Computed values

Re_6 cluster on the clean Ta-terminated θ-TaN(0001) surface, unreacted with the surface by r²SCAN+rVV10 (remark: this method missed its lab check; a larger cell may hold a lower, longer shape; the program warned about an electronic state; the slab's magnetism may be an artefact) => heaped or upright minus flat-lying energy difference 1.68 eV
supported Mn2 cluster on low-cristobalite SiO<sub>2</sub>(101) covered with OSiMe3 at 2.4 groups/nm² and OH at 2.4 groups/nm², unreacted with the surface by HSE06+D3(BJ)//r²SCAN+rVV10 (remark: the same calculation in r2SCAN+rVV10 missed its lab check; may include a change of the surface itself; an atom lies within the surface; rests on an intact structure that is metastable against reacting with the surface) => heaped or upright minus flat-lying energy difference -0.13 eV
4-atom W cluster on hydroxylated monoclinic HfO<sub>2</sub>(-111), with 2.3 terminal OH and 2.3 bridging OH per nm², unreacted with the surface by HSE06+D3(BJ)//r²SCAN+rVV10 (remark: the same calculation in r2SCAN+rVV10 missed its lab check; rests on an intact structure that is metastable against reacting with the surface) => heaped or upright minus flat-lying energy difference 0.13 eV
a 5-atom Fe cluster on bare GaAs(110), unreacted with the surface by rev-vdW-DF2 (remark: the same calculation in r2SCAN+rVV10 missed its lab check; a larger cell may hold a lower, longer shape; rests on an intact structure that is metastable against reacting with the surface; the heaped form may be barely stable, or a saddle; its magnetic state differs between methods; the flat form isn't level) => heaped or upright minus flat-lying energy difference -0.49 eV
6-atom Zn nanocluster on β-Si<sub>3</sub>N<sub>4</sub>(10-10) whose surface holds 4.5 NH<sub>2</sub> and 4.5 NH per nm², unreacted with the surface by HSE06+D3(BJ)//r²SCAN+rVV10 (remark: the same calculation in r2SCAN+rVV10 missed its lab check; a lower structure may have been missed; the flat form may be barely stable, or a saddle) => heaped or upright minus flat-lying energy difference -1.06 eV
zinc cluster (n = 6) on a bare InP(110) substrate, unreacted with the surface by HSE06+D3(BJ)//r²SCAN+rVV10 (remark: the same calculation in r2SCAN+rVV10 missed its lab check; the flat form isn't level) => heaped or upright minus flat-lying energy difference 0.03 eV
Re6/Ta(110), unreacted with the surface by RPBE (remark: the same calculation in r2SCAN+rVV10 missed its lab check) => heaped or upright minus flat-lying energy difference 1.63 eV
bismuth cluster (n = 5) on a bare RuO<sub>2</sub>(110) substrate, unreacted with the surface by r²SCAN+rVV10 (remark: this method missed its lab check; the slab's magnetism may be an artefact) => heaped or upright minus flat-lying energy difference 0.62 eV
Mg_5 on H-terminated Si(100)-(2×1), one H per dimer atom, unreacted with the surface by rev-vdW-DF2 (remark: the same calculation in r2SCAN+rVV10 missed its lab check; a lower flat form between the capping groups may have been missed; a larger cell may hold a lower, longer shape; rests on an intact structure that is metastable against reacting with the surface; the flat form isn't level) => heaped or upright minus flat-lying energy difference -0.15 eV
a 5-atom Sb cluster on monolayer 1T-HfS2, unreacted with the surface by r²SCAN+rVV10 (remark: this method missed its lab check) => heaped or upright minus flat-lying energy difference -1.30 eV
Mg_6/CoSi<sub>2</sub>(111) (bare, Si-Co-Si-terminated), unreacted with the surface by RPBE (remark: the same calculation in r2SCAN+rVV10 missed its lab check; a larger cell may hold a lower, longer shape) => heaped or upright minus flat-lying energy difference 0.11 eV
In4/Rh(111), unreacted with the surface by PBEsol (remark: the same calculation in r2SCAN+rVV10 missed its lab check) => heaped or upright minus flat-lying energy difference 1.28 eV
Fe_2 supported on single-layer h-BN, unreacted with the surface by HSE06+D3(BJ)//r²SCAN+rVV10 (remark: the same calculation in r2SCAN+rVV10 missed its lab check) => heaped or upright minus flat-lying energy difference -0.19 eV
Nb_4 cluster on the clean W-terminated WC(0001) surface, unreacted with the surface by PBEsol (remark: the same calculation in r2SCAN+rVV10 missed its lab check) => heaped or upright minus flat-lying energy difference 0.86 eV
In_n cluster (n = 6) adsorbed on a 1T-phase PtSe<sub>2</sub> monolayer, unreacted with the surface by PBEsol (remark: the same calculation in r2SCAN+rVV10 missed its lab check) => heaped or upright minus flat-lying energy difference 0.30 eV
platinum cluster (n = 6) on a bare TiC(100) substrate, unreacted with the surface by PBEsol (remark: the same calculation in r2SCAN+rVV10 missed its lab check; a larger cell may hold a lower, longer shape) => heaped or upright minus flat-lying energy difference -0.22 eV
W_6 on clean C54 TiSi<sub>2</sub>(001), unreacted with the surface by RPBE (remark: the same calculation in r2SCAN+rVV10 missed its lab check; rests on an intact structure that is metastable against reacting with the surface; the thin slab distorts; the surface is metastable, as it has a lower form) => heaped or upright minus flat-lying energy difference -0.45 eV
Bi_6 cluster on the bare buckled-dimer Ge(100) surface in its p(2×2) cell, unreacted with the surface by rev-vdW-DF2 (remark: the same calculation in r2SCAN+rVV10 missed its lab check; may include a change of the surface itself) => heaped or upright minus flat-lying energy difference 0.41 eV
a 4-atom Sb cluster on Ag(111), unreacted with the surface by RPBE (remark: the same calculation in r2SCAN+rVV10 missed its lab check) => heaped or upright minus flat-lying energy difference 1.02 eV
zinc cluster (n = 3) on a bare RuAl(110) substrate, unreacted with the surface by RPBE (remark: the same calculation in r2SCAN+rVV10 missed its lab check) => heaped or upright minus flat-lying energy difference 1.05 eV
Fe4/Ti(0001), unreacted with the surface by RPBE (remark: the same calculation in r2SCAN+rVV10 missed its lab check; the slab's magnetism may be an artefact; its magnetic state differs between methods) => heaped or upright minus flat-lying energy difference 1.56 eV
a 4-atom Ag cluster on monolayer MoSe2, unreacted with the surface by HSE06+D3(BJ)//r²SCAN+rVV10 (remark: the same calculation in r2SCAN+rVV10 missed its lab check) => heaped or upright minus flat-lying energy difference -0.09 eV
zinc cluster (n = 5) on a bare GaN(10-10) substrate, unreacted with the surface by r²SCAN+rVV10 (remark: this method missed its lab check) => heaped or upright minus flat-lying energy difference 1.13 eV
zinc cluster (n = 4) on a bare TaC(100) substrate, unreacted with the surface by r²SCAN+rVV10 (remark: this method missed its lab check) => heaped or upright minus flat-lying energy difference 0.96 eV
a 5-atom Co cluster on TiN(111), with a full layer of NH in the places of the next N, unreacted with the surface by r²SCAN+rVV10 (remark: this method missed its lab check; rests on an intact structure that is metastable against reacting with the surface; an idealized termination; the flat form isn't level) => heaped or upright minus flat-lying energy difference -0.99 eV
a 4-atom Pd cluster on Ir(111), unreacted with the surface by r²SCAN+rVV10 (remark: this method missed its lab check) => heaped or upright minus flat-lying energy difference 1.57 eV
a 4-atom Co cluster on bare AlN(10-10), unreacted with the surface by HSE06+D3(BJ)//r²SCAN+rVV10 (remark: the same calculation in r2SCAN+rVV10 missed its lab check; the program warned about an electronic state) => heaped or upright minus flat-lying energy difference 0.51 eV
Zn_n cluster (n = 4) adsorbed on a 1T-phase SnS<sub>2</sub> monolayer, unreacted with the surface by r²SCAN+rVV10 (remark: this method missed its lab check; the flat form isn't level) => heaped or upright minus flat-lying energy difference 0.19 eV
rhodium cluster (n = 6) on a bare IrO<sub>2</sub>(110) substrate, unreacted with the surface by PBEsol (remark: the same calculation in r2SCAN+rVV10 missed its lab check; the thin slab distorts) => heaped or upright minus flat-lying energy difference -0.25 eV
rhenium cluster (n = 3) on a bare MgO(100) substrate, unreacted with the surface by PBEsol (remark: the same calculation in r2SCAN+rVV10 missed its lab check; the flat form isn't level) => heaped or upright minus flat-lying energy difference -0.09 eV
W_n (n = 4) on bare rutile-phase TiO<sub>2</sub>(110), unreacted with the surface by r²SCAN+rVV10 (remark: this method missed its lab check; depends on the slab's thickness) => heaped or upright minus flat-lying energy difference 0.34 eV
zinc cluster of 4 atoms on Ru(0001) precovered with a complete H layer in fcc threefold hollows, unreacted with the surface by PBEsol (remark: the same calculation in r2SCAN+rVV10 missed its lab check; a larger cell may hold a lower, longer shape) => heaped or upright minus flat-lying energy difference 0.46 eV